{"compound": "monoclinic Cd2Sn2AsSb3", "space_group": "C2, no. 5", "system": "+3% uniaxial deformation along [100]", "method": "DFT (PBEsol)", "E(ε) − E(0) [meV/atom]": 3.892, "uniaxial tensile stress (negative in compression) [GPa]": 1.312}